Simulation summary

elementary step HCHO* → HCO* + H* on the Rh(111) surface precovered by 2.5 Me-amd nm⁻², 1.57 nm² cell, Me-amd: N,N'-dimethylacetamidinate
functional: harmonic transition-state theory on rev-vdW-DF2
remark: this method missed its lab check on clean surfaces' barriers
base-10 logarithm of the forward reaction rate constant in s⁻¹ at 200 °C: 13.0
base-10 logarithm of the forward reaction rate constant in s⁻¹ at 300 °C: 13.1
base-10 logarithm of the forward reaction rate constant in s⁻¹ at 400 °C: 13.1
300 °C reverse rate constant per site at unit coverages, log10(k/s⁻¹): 6.9

reaction Ni(CH3N(CH3)CH2C(CH3)O)(dmap)* → Ni(dmap)* + CH3N(CH3)CH2C(CH3)O* on Al-terminated NiAl(100), dmap: 1-dimethylamino-2-propoxide
functional: harmonic transition-state theory on r2SCAN+rVV10//rev-vdW-DF2
remark: the same calculation in rev-vdW-DF2 missed its lab check on barriers; close to its periodic image, so may depend on the cell's size; an earlier saddle may be higher
base-10 logarithm of the forward reaction rate constant in s⁻¹ at 200 °C: 6.9
base-10 logarithm of the forward reaction rate constant in s⁻¹ at 300 °C: 8.0
base-10 logarithm of the forward reaction rate constant in s⁻¹ at 400 °C: 8.8